Simulation summary

With r2SCAN+rVV10, we obtain for Na2PdH6 in Fm-3m an electron effective mass of 0.42 electron masses. With DFT (PBEsol), we obtain for NbTaZnSr3O9 in P3m1, No. 156 an electron effective mass of 0.78 electron masses. With DFT (PBEsol), we obtain for SrYAuSe2S in Pm an electron effective mass of 0.44 electron masses. With DFT (LDA), we obtain for GaAgP2S6 in C2, No. 5 an electron effective mass of 0.32 electron masses. With DFT (r2SCAN), we obtain for Si8P7N in Cm, No. 8 an electron effective mass of 0.66 electron masses. With rSCAN, we obtain for CdRbSbBr3Cl3 in P1, No. 1 an electron effective mass of 1.12 electron masses. Calculations on US2Cl2 in R-3m with rVV10 (remark: doubtful) yield an electron effective mass of 5.28 electron masses. Calculations on a 2D slab of AlPSiS in P3m1, No. 156 (2 layers) with r2SCAN+D3(BJ)-ATM yield an electron effective mass of 0.67 electron masses. With DFT (r2SCAN), we obtain for SnSi6Ge5 in P1, No. 1 (remark: doubtful) an electron effective mass of 0.14 electron masses. With DFT (r2SCAN), we obtain for RbAlSe2 in Ama2 an electron effective mass of 0.32 electron masses. With mBJ, we obtain for Al3Ga2InSb4P2 in P1, No. 1 an electron effective mass of 0.13 electron masses. Calculations on GaCsO2 in C2/m, No. 12 with DFT (PBEsol) yield an electron effective mass of 0.28 electron masses.